DFT results

| Crystal | Symmetry | Theory | Mean Au–neighbor distance (8 nearest neighbors) [Å] | Mean Ag–neighbor distance (8 nearest neighbors) [Å] |
|---|---|---|---|---|
| Ag2Au6Ga2Sb | Cm, no. 8 | DFT-PBEsol | 2.850 | 2.854 |